DFT-r2SCAN predicts that CuBaSi (space group P63/mmc, #194) has a shear modulus of 23 GPa and a Young's modulus of 61 GPa.